Simulation summary

Compound & Space group & Theory & Result \\
\hline
Ra₂BiO₃I & P2₁ & HSE06 & calculated band gap 4.58 eV \\
AgMnCl₃ & P6₃22 & r2SCAN+rVV10 & density 3.95 g/cm³; cohesive energy 3.35 eV/atom \\
quaternary Heusler MnCoNiSn & F-43m & r²SCAN & density 8.79 g/cm³; energy above competing phases -25 meV/atom; cohesive energy 4.18 eV/atom; states at Fermi level 0.22 per eV per atom \\
HfOs₃ & Pm3̄m & r²SCAN & volume 15.4 Å³ per atom \\
RbLuMgSe3 & Cmcm & r2SCAN+rVV10 & density 5.08 g/cm³; cohesive energy 4.32 eV/atom \\
Nb₃SBr₇ & P3m1 & HSE06+D3 & calculated band gap 1.62 eV \\
La₆Pt₃Cd₂As₇ & R3m & r²SCAN & bulk modulus 86 GPa \\
hexagonal caesium nickel fluoride & - & r2SCAN+rVV10 & calculated band gap 3.17 eV \\